compound & space group & functional & result \\
\hline
CaPdGe & P-62m & r²SCAN & mean Bader charge (Ca) 1.36 e; mean Bader charge (Pd) -0.98 e; mean Bader charge (Ge) -0.38 e \\
monoclinic W₅O₁₁(PO₄)₂ & #4 & r²SCAN+U & spin polarisation of current -2 % \\
tetragonal NiIr₄ & #87 & r²SCAN & theoretical band gap with spin-orbit coupling 0.00 eV \\
monoclinic LaCu₁₁Al & #12 & r²SCAN & width of hyperbolic range 0.00 eV; mean interband ε2 from 800 to 2500 nm 61 \\